{"compound": "CoNiSe4", "space_group": "P2/m, monoclinic", "method": "DFT (PBEsol)", "unit cell dimension a [Å]": 4.836, "b [Å]": 3.612, "lattice constant c [Å]": 5.791, "crystallographic density Dx [g cm⁻³]": 7.118, "avg. NN distance rNN [Å]": 2.369, "lattice parameter β (conventional cell) [°]": 90.08}
{"compound": "W2MoS4Se2", "space_group": "Cm", "method": "PBE+D3(BJ)", "unit cell dimension a [Å]": 12.41, "b [Å]": 3.198, "lattice constant c [Å]": 9.613, "crystallographic density Dx [g cm⁻³]": 7.640, "avg. NN distance rNN [Å]": 2.430, "lattice parameter β (conventional cell) [°]": 121.3}
{"compound": "NbTiO4", "space_group": "P4/mmm", "method": "DFT (PBEsol)", "unit cell dimension a [Å]": 3.445, "lattice constant c [Å]": 4.869, "crystallographic density Dx [g cm⁻³]": 5.883, "avg. NN distance rNN [Å]": 2.108, "average distance d_avg from Ti to the 8 nearest atoms [Å]": 2.107}
{"compound": "VTi3Si4", "space_group": "Pmmm, orthorhombic", "method": "DFT (PBEsol)", "unit cell dimension a [Å]": 3.512, "b [Å]": 4.170, "lattice constant c [Å]": 7.512}
{"compound": "ordered HgS0.5Se0.5", "space_group": "Cm, monoclinic", "method": "DFT (PBEsol)", "unit cell dimension a [Å]": 15.72, "b [Å]": 4.254, "lattice constant c [Å]": 7.372, "crystallographic density Dx [g cm⁻³]": 7.806, "avg. NN distance rNN [Å]": 2.580, "lattice parameter β (conventional cell) [°]": 117.9}
{"compound": "Hf2SSe2Te", "space_group": "P3m1", "method": "r²SCAN+D3(BJ)", "unit cell dimension a [Å]": 3.664, "lattice constant c [Å]": 13.03}
{"compound": "Al2SeS", "space_group": "P-6m2", "system": "N substituting for S, 1 in 8", "method": "PBE+D3(BJ)", "unit cell dimension a [Å]": 3.619, "lattice constant c [Å]": 15.56, "mean dopant-site bond length (CN = 3) [Å]": 1.879, "relative variation of the volume per atom [%]": -3.707}
{"compound": "ordered TiSi0.5Ge0.5", "space_group": "P21/m, monoclinic", "system": "Hf incorporated on the Ti sublattice (site 1 of 4), 1 out of 16", "method": "DFT (PBEsol)", "unit cell dimension a [Å]": 5.041, "b [Å]": 3.641, "lattice constant c [Å]": 13.48, "mean dopant-site bond length (CN = 7) [Å]": 2.673, "relative variation of the volume per atom [%]": 1.016}